Crystal & Space group & System & Method & Remark & Surface energy γ [J/m²] \\
\hline
HgTl3 & Pm-3m & (211) surface & DFT-r2SCAN & perhaps lowered by a distortion & 0.30 \\
V2O5 (vanadium pentoxide) & P4 & (201) face & r2SCAN+rVV10 & - & 0.58 \\
Cs2SnGe & P-42c & (110) surface & DFT-r2SCAN & - & 0.20 \\
WO3 & R3 & (0001) surface & r2SCAN+U & may be polar & 0.86 \\
Ba-Cu-Zn compound BaCu2Zn9 & I41/amd & (101) face & DFT-r2SCAN & - & 1.03 \\
Cs-Zn-Pb-Sn compound Cs4Zn2PbSn & Pmmn & (301) face & DFT-r2SCAN & - & 0.28 \\
hafnium silicide (Hf2Si3) & I-4m2 & (110) face & r2SCAN+rVV10 & - & 2.00 \\
NiCr2O7 (nickel dichromate) & P21 & (12-1) face & r2SCAN+U & - & 0.35 \\
Mn-Au-Sn compound MnAuSn & F-43m & (210) face & DFT-r2SCAN & - & 1.11 \\
Tl3InSb2Te2Se4 & C2/m & (311) surface & DFT-r2SCAN & - & 0.22 \\
barium thorium oxide (Ba6ThO8) & Fm-3m & (100) face & DFT-r2SCAN & - & 0.48 \\
potassium thallium gallium telluride (KTlGa2Te3) & C2/m & (10-1) face & r2SCAN+rVV10 & - & 0.30 \\
scandium silicide (Sc2Si3) & Fdd2 & (151) face & DFT-r2SCAN & - & 1.19 \\
Rh-Cu-Al compound RhCuAl2 & Fm-3m & (331) face & DFT-r2SCAN & - & 1.58 \\
NaCl-type dysprosium monosulfide(100) surface & - & - & DFT-r2SCAN & - & 0.67 \\
La2O3 (lanthanum oxide) & R-3c & (0001) face & DFT-r2SCAN & - & 1.04 \\
Ba2GeO4 (barium orthogermanate) & P21/c & (010) face & DFT-r2SCAN & - & 0.73 \\
SbTe4(10-14) surface & R-3m & - & r2SCAN+rVV10 & - & 0.31 \\
O8SiZr3(103) surface & I-42m & - & DFT-r2SCAN & - & 1.52 \\
Cs-Au compound CsAu2 & Pmma & (121) face & r2SCAN+rVV10 & - & 0.51 \\
bismuth titanium oxide (Bi3Ti3O11) & Pn-3 & (100) face & DFT-PBEsol & - & 0.75 \\
wurtzite FeN & P63mc & (11-20) surface, no spin & DFT-PBEsol & - & 1.64 \\
AuCl6Ge2Li(21-31) surface & R-3 & - & DFT-r2SCAN & - & 0.06 \\
Sr-Cu-Sn compound SrCu4Sn2 & I4/mcm & (310) face & DFT-r2SCAN & - & 0.90 \\
TiReC2 & P63/mmc & (10-13) surface & DFT-r2SCAN & - & 1.90 \\
cesium titanium telluride (Cs2TiTe3) & Cmcm & (001) face & r2SCAN+rVV10 & - & 0.26 \\
LiMgAg6 & Fm-3m & (111) surface & DFT-r2SCAN & - & 0.89 \\
GeHgS4Zn(211) surface & I-4 & - & r2SCAN+rVV10 & - & 0.50 \\
Cu2ZnGeTe4 & I-42m & (001) surface & DFT-r2SCAN & - & 0.38 \\
GeN2Zr3(10-10) surface & P63/mmc & - & DFT-r2SCAN & - & 1.59 \\
As4O6S6(20-25) surface & R-3m & - & r2SCAN+rVV10 & - & 0.15 \\
GdNbO3 & Pca21 & (101) surface & DFT-r2SCAN & may be polar & 1.72 \\